{"formula": "beta-Si3N4", "sg": "P63/m", "case": "Mg on Si's site next to interstitial H, net spin 1 μB at charge 0 and 0 μB at charge -1, in a metastable form at charge -1", "xc": "r2SCAN", "configuration-coordinate difference ΔQ between the q = 0 and q = -1 equilibrium geometries [amu^½ Å]": 0.89, "largest single-atom relaxation between charge states 0 and -1 [angstrom]": 0.09}